{"formula": "hexagonal praseodymium bromide (PrBr3)", "sg": "P6_3/m", "case": "conduction electrons", "xc": "HSE06", "highest power factor over relaxation time (with a coefficient of at least 100 microvolt per K, 300 K) [×10¹⁰ W/(m K² s)]": 3.9}
{"formula": "tetragonal K2Li(NH2)3", "sg": "P4_2/m", "case": "p-type conduction", "xc": "r2SCAN with spin–orbit coupling", "remark": "The holes are so heavy that they may hop rather than move in bands, which the calculation assumes", "highest power factor over relaxation time (300 K) [×10¹⁰ W/(m K² s)]": 4.4, "highest power factor over relaxation time (600 K) [×10¹⁰ W/(m K² s)]": 5.7, "highest power factor over relaxation time (900 K) [×10¹⁰ W/(m K² s)]": 5.7}
{"formula": "orthorhombic Hg2GeO4", "sg": "Fddd", "case": "p-type conduction", "xc": "HSE06 with spin–orbit coupling", "highest power factor over relaxation time (300 K) [×10¹⁰ W/(m K² s)]": 21, "highest power factor over relaxation time (600 K) [×10¹⁰ W/(m K² s)]": 29, "highest power factor over relaxation time (900 K) [×10¹⁰ W/(m K² s)]": 30}
{"formula": "tetragonal silver copper aluminum sulfide (AgCuAl2S4)", "sg": "I-42m", "case": "conduction electrons", "xc": "r2SCAN with spin–orbit coupling", "highest power factor over relaxation time (300 K) [×10¹⁰ W/(m K² s)]": 2.1, "highest power factor over relaxation time (600 K) [×10¹⁰ W/(m K² s)]": 5.6, "highest power factor over relaxation time (900 K) [×10¹⁰ W/(m K² s)]": 14}
{"formula": "monoclinic barium zinc bismuth phosphide (Ba2ZnBiP)", "sg": "P2_1/m", "case": "p-type conduction", "xc": "HSE06 with spin–orbit coupling", "highest power factor over relaxation time (300 K) [×10¹⁰ W/(m K² s)]": 3.4, "highest power factor over relaxation time (600 K) [×10¹⁰ W/(m K² s)]": 11, "highest power factor over relaxation time (900 K) [×10¹⁰ W/(m K² s)]": 17}
{"formula": "monoclinic KBiP2S6", "sg": "P2_1", "case": "conduction electrons", "xc": "HSE06 with spin–orbit coupling", "highest power factor over relaxation time (300 K) [×10¹⁰ W/(m K² s)]": 5.7, "highest power factor over relaxation time (600 K) [×10¹⁰ W/(m K² s)]": 8.8, "highest power factor over relaxation time (900 K) [×10¹⁰ W/(m K² s)]": 9.6}
{"formula": "Pt3Ge", "sg": "I4/mcm", "case": "holes", "xc": "r2SCAN with spin–orbit coupling", "remark": "The undoped crystal's own electrons and holes change the coefficient by 10 μV/K or more up to 10²¹ per cm³ at 300 K, up to 10²¹ at 600 K and up to 10²¹ at 900 K, and the second set's often at heavier doping and lower temperature too. Those values hang on the overlap, and on giving electrons and holes the same relaxation time. HSE06 gives these bands no gap", "highest power factor over relaxation time (300 K) [×10¹⁰ W/(m K² s)]": 24, "highest power factor over relaxation time (600 K) [×10¹⁰ W/(m K² s)]": 35, "highest power factor over relaxation time (900 K) [×10¹⁰ W/(m K² s)]": 23}
{"formula": "Ag2GaAlTe4", "sg": "I-4", "case": "holes", "xc": "r2SCAN with spin–orbit coupling", "highest power factor over relaxation time (300 K) [×10¹⁰ W/(m K² s)]": 5.8, "highest power factor over relaxation time (600 K) [×10¹⁰ W/(m K² s)]": 19, "highest power factor over relaxation time (900 K) [×10¹⁰ W/(m K² s)]": 34}